Calculated properties

| Crystal | Space group | Case | Functional | Remark | Result |
|---|---|---|---|---|---|
| manganese carbide Mn₂C | #58 | - | rMS-RPBEl | - | net magnetic moment 1.67 μB/atom |
| lanthanum scandium sulfide LaScS₂ | #160 | constrained to the LaYS₂ lattice | r2SCAN meta-GGA | doubtful | mean Fermi velocity 2.942 10⁵ m/s |
| intermetallic Rh₃Ir | #221 | under uniaxial strain of +1.5% in the [001] direction | PET-OMat-S (machine-learned potential) | without LO-TO splitting | highest zone-center phonon frequency 213 cm-1 |
| intermetallic Pt₄Ag₆LiAu | #139 | - | TM | doubtful: it includes the strain energy of another functional's geometry | formation energy -0.04 eV/atom |
| lithium copper selenide LiCuSe | #216 | - | PET-OMat-S (machine-learned potential) | - | shear modulus (Hill average) 25.96 GPa; Young's modulus (Hill average) 69.01 GPa; elastic constant C11 91.03 GPa; elastic constant C12 55.56 GPa; elastic constant C44 33.51 GPa; Poisson's ratio (Hill average) 0.329 |
| CsSnO₆I | #149 | - | PBE0+SOC | - | bulk modulus 52 GPa |
| Ga8TeSe7 | P3m1 | -1.5% uniaxial strain along [11-20] | r2SCAN+D3(BJ) | - | lowest optical phonon at the zone centre (negative if imaginary) 11.71 cm⁻¹ |
| tantalum monophosphide | #109 | under uniaxial strain of -0.8% in the [110] direction | SG4 | - | volume 15.4 Å³/atom |